Computed values

[detailed balance with unit sticking on r2SCAN+rVV10//rev-vdW-DF2] CH3NC(CH3)NCH2 adsorbed on Al/Cu-terminated η2-CuAl(001) (axes b < c < a) (remark: the same calculation in rev-vdW-DF2 missed its lab check on binding energies): log10 of the desorption rate constant in s⁻¹ (200 °C) = -19.9, log10 of the desorption rate constant in s⁻¹ (300 °C) = -13.0, log10 of the desorption rate constant in s⁻¹ (400 °C) = -8.2